gas-phase reaction SiHCl3 + HF → SiHFCl2 + HCl / PBE0-D3(BJ) (remark: not checked against measurements; the barrier from the reactants' complex may be much higher) / ΔH‡ (298 K), one step, relative to separated reactants: 102.6 kJ mol⁻¹ / entropy of activation at 298 K and 1 bar (elementary step, from separated reactants): -132 J/(mol K)
the gas-phase reaction cyclo[C(CH2CH3)(SiH3)CHCHCHCH] → cyclo[C(CHCH3)CHCHCHCH] + SiH4 / RPBE//PBE0-D3(BJ) (remark: the same calculation in ωB97M-V missed its lab check on main-group barriers) / one-step enthalpy of activation, 298 K: 253.8 kJ mol⁻¹
gas-phase reaction between WOF<sub>4</sub> and H<sub>2</sub> yielding the addition product WH(OH)F<sub>4</sub> / PW6B95-D3(BJ)//ωB97X-D3(BJ) (remark: not checked against measurements) / enthalpic barrier at 298 K from infinitely separated reactants along the singlet reaction path: 194.7 kJ mol⁻¹
gas-phase reaction MoO2Br2 + Si(OOH)(OSiH3)3 → MoO(OOSi(OSiH3)3)(OH)Br2, second reactant: a molecular model of a hydroperoxide; surface modeled: silica / r2SCAN-D4//ωB97X-D3(BJ) (remark: not checked against measurements; another of the model's groups binds in the highest saddle, which may lie too low) / enthalpic barrier at 298 K from infinitely separated reactants along the singlet reaction path: 36.6 kJ mol⁻¹
abstraction reaction NbCl<sub>5</sub> + CH<sub>3</sub> → NbCl<sub>4</sub> + CH<sub>3</sub>Cl in the gas phase / PW6B95-D3(BJ)//ωB97X-D3(BJ) (remark: the same calculation in ωB97M-V missed its lab check on activation energies) / enthalpy of activation at 298 K (doublet pathway, from separated reactants): 6.1 kJ mol⁻¹
the gas-phase reaction InF3 + H2S → InF2(SH) + HF / CCSD(T)//PBE0-D3(BJ) (remark: not checked against measurements; the reactants first form a complex; the barrier from the reactants' complex may be much higher) / ΔH‡ (298 K), one step, relative to separated reactants: -51.6 kJ mol⁻¹
gas-phase oxidative addition of Si2H6 to RuCl2(CO)2 to form Ru(SiH3)2Cl2(CO)2 / PBE0-D3(BJ)//ωB97X-D3(BJ) (remark: the same calculation in ωB97M-V missed its lab check on activation energies) / enthalpy of activation at 298 K (triplet pathway, from separated reactants): 58.5 kJ mol⁻¹
gas-phase silylation reaction SiH<sub>3</sub>N(CH<sub>3</sub>)<sub>2</sub> + SiH<sub>4</sub> → Si<sub>2</sub>H<sub>6</sub> + HN(CH<sub>3</sub>)<sub>2</sub> / PBE0-D3(BJ)//ωB97X-D3(BJ) (remark: not checked against measurements) / enthalpic barrier at 298 K from infinitely separated reactants along the singlet reaction path: 150.8 kJ mol⁻¹